First-principles data

| Formula | Symmetry | Case | Functional | Result |
|---|---|---|---|---|
| Bi1 Ca2 In1 S5 | Cmc2_1 | - | DFT-HSE06 | theoretical smallest direct gap 2.798 eV |
| CaYZn2Ga4 | Amm2 | on the lattice of CaYAu2Ga4 | DFT-r2SCAN | density of states within about 0.2 eV of the Fermi level 0.306 states/eV per atom |